- Ba4ZnO (Cmcm), (310) surface: PET-MAD, on structures that it relaxed and DFT didn't (remark: on (310), N next to Ba, H to Ba and Zn) energy of NH3's fragments side by side by a learned potential, which relaxed the structures -1.70 eV
- triclinic Ba2Ca5AgW8O32 (P1, triclinic): r2SCAN+U+rVV10 (remark: the magnetic order is undecided) net magnetic moment 0.02 μB per atom
- tetragonal Sc5Ta2N5 (I4/mmm, tetragonal), compare: mixture: PBEsol against the same mixture relaxed again energy in PBEsol above the mixture of its competing phases 71 meV per atom
- Be12Hf13Te12 (Pmmn): r2SCAN+rVV10 net magnetic moment 0.00 μB per atom
- Fe4CoGa2 (R-3m), (10-17) surface: r2SCAN work function 4.66 eV
- rhombohedral Na2ScSbSe4 (R-3m, rhombohedral): r2SCAN+rVV10 formation energy -1.28 eV per atom
- orthorhombic AcSnGe (Imma, orthorhombic): r2SCAN net magnetic moment 0.00 μB per atom
- tetragonal Ag3SbO4 (P41, tetragonal), no spin: r2SCAN formation energy -0.77 eV per atom
- EuZn7Ni8(CN)32 (C2): r2SCAN (remark: the magnetic order is undecided) net magnetic moment 0.09 μB per atom
- Nb2Co3Ge (P63/mmc): r2SCAN net magnetic moment 1.06 μB per atom
- tetragonal CaTh2Ge2 (P4/mbm, tetragonal), (210) surface: r2SCAN surface energy 1.14 J/m²
- TaNb2Sn (P4/nmm): r2SCAN volume 19.1 Å³ per atom
- trigonal LiRuTeO6 (P-31c, trigonal): r2SCAN density 5.21 g/cm³, energy above competing phases 12 meV/atom, cohesive energy 4.27 eV/atom
- kesterite Cu2BeSnS4: r2SCAN net magnetic moment 0.00 μB per atom
- orthorhombic Ti5TaAlSnO (Pmn21, orthorhombic), (012) surface: r2SCAN surface energy 1.89 J/m²
- Li3(CO3)(OH) (P-1): HSE06+D3 net magnetic moment 0.00 μB per atom